{"formula": "4H-SiC (P63mc) with Ti on 2.78% of the Si sites (1.3×10²¹ cm⁻³)", "case": "periodic array of neutral dopants, site beside 4 C (quasi-cubic), at the undoped r2SCAN lattice, site symmetry 3m, no spin-orbit coupling", "xc": "TASK on r²SCAN geometries", "remark": "not checked against measurements; another form is close in energy, and other methods may prefer it", "mean height above the valence-band top of the Ti d level resonant with the conduction band [eV]": 3.47, "lower edge of the Ti d level in the conduction band relative to the VBM [eV]": 2.85, "maximum energy of the Ti d band within the conduction band (VBM = 0) [eV]": 5.60, "Ti d-level filling in the conduction band [%]": 0.0, "percentage titanium character of the resonant Ti d level in the conduction band [%]": 60}